Computed values

According to GGA-PBEsol, Na$_6$CdBr$_8$ (Fm$\bar{3}$m) has a Hill shear modulus of 10.25 GPa, a VRH Young's modulus of 25.83 GPa, an elastic modulus C$_{11}$ of 36.61 GPa, an elastic modulus C$_{12}$ of 8.62 GPa and an elastic modulus C$_{44}$ of 8.30 GPa. According to PET-OMat-S (machine-learned potential), Mo$_6$LiS$_8$ (R$\bar{3}$) has a ΔE$_f$ of -0.79 eV/atom. At the MACE-MPA-0 (machine-learned potential) level, SnSiO4 (P21) shows a volume per atom of 15.7 A^3/atom. At the AM05 level, Tl$_2$SnGeCl$_6$ (Pm) (remark: doubtful) shows a direction-averaged hole mass m$_h$ (harmonic mean) of 0.913 m0. At the GGA-PBEsol level, ZrTiO$_4$ (I$\bar{4}$m2) shows a ⟨ε$_∞$⟩ of 5.622. At the optB88-vdW level, WMoSe$_2$Te$_2$ (P3m1) (at 1.5 GPa) shows a volume per atom of 23.3 A^3/atom. According to r²SCAN, AlGa$_3$O$_6$ (R3) has a ΔE$_f$ of -2.37 eV/atom. At the PET-OMAD-S (machine-learned potential) level, In4Ga2P3Sb3 (P3m1) shows a volume per atom of 27.8 A^3/atom. At the PBE+U level, NaYCr$_2$O$_6$ (Pmn2$_1$) shows a net spin moment of 0.40 μB per atom. According to vdW-DF, In$_2$Ga$_2$SSe$_3$ (P3m1) (+2.4% biaxial strain in the (0001) plane) has a strain energy E$_s$ of 7.201 meV atom⁻¹ and a mean in-plane normal stress in the tension-positive convention of 1.534 GPa. At the GW (G0W0@PBE) level, HfSSe (P3m1) (-3% uniaxial strain along [0001]) shows a theoretical bandgap energy of 1.23 eV. At the PW91 level, BaSrTi$_2$O$_6$ (Amm2) shows a conduction-band effective mass of 0.63 m0.